Computed values

free-standing (111) slab of polar orthorhombic (Pca21) ZrO2 with 2 cation layers, polarized along c, with OH⁻ and H⁺ bound to the positive and negative surfaces respectively, each at a coverage of 1 per 46 Å²
functional: PBEsol on r2SCAN+rVV10 geometries
remark: not checked against measurements
surface energy (mean of both faces, relative to the crystal and free H2O at 0 K): 0.93 J/m2
energy relative to the bulk monoclinic (P21/c) phase and free H2O at 0 K: 717.9 meV per cation
energy of the crystal that it was cut from relative to the bulk monoclinic (P21/c) phase: 52.3 meV per cation
energy change from the bare film (per pair of charges put on the faces, taking up H2O, negative if favorable): -1.362 eV

BCl3 adsorbed on bare rutile SnO2(110), coverage 0.78 per nm², intact
functional: RPBE-D3//r2SCAN+rVV10
remark: not checked against measurements; depends on the slab's thickness; at best metastable, as a reacted form is lower in r2SCAN+rVV10
adsorption energy (negative if bound): -0.49 eV

the gas-phase dissociative electron attachment e⁻ + CF3COMe → CF3⁻ + CH3CO, parent molecule: 1,1,1-trifluoroacetone
functional: ωB97M-V//ωB97X-D3(BJ)
remark: not checked against measurements
thermochemical threshold energy at 0 K: 1.81 eV

hydroxylated α-Al2O3(0001), with 15.3 bridging OH per nm², band of the O-H stretch of hydrogen-bonded OH bonded to two Al (the 4th highest in wavenumber of 4 such; one mode per cell) at the reacting site before the step O-H* + O-MoF5* → (O)2MoF4* + HF (earlier: MoF6 binds at O-H and loses F as HF), 1.4 nm² cell
functional: r2SCAN+rVV10
remark: such values missed their lab check in r2SCAN+rVV10; rough for a hydrogen-bonded group
anharmonic wavenumber (Morse estimate): 3387 cm-1